{"formula": "scheelite-type yttrium chromate(V)", "case": "(0 0 1) slab, t_film = 11.1 Å", "xc": "DFT-PBEsol", "mean nearest-neighbour distance [Å]": 1.798, "separation of the film's two opposite outermost atomic planes [Å]": 10.16, "closest atom–atom distance [Å]": 1.669}
{"formula": "tetragonal ordered KCl0.5Br0.5 (1 1 0)", "sg": "P4/mmm, tetragonal", "case": "t_film = 9.8 Å", "xc": "DFT-PBE", "mean nearest-neighbour distance [Å]": 3.221, "separation of the film's two opposite outermost atomic planes [Å]": 6.765, "closest atom–atom distance [Å]": 3.141}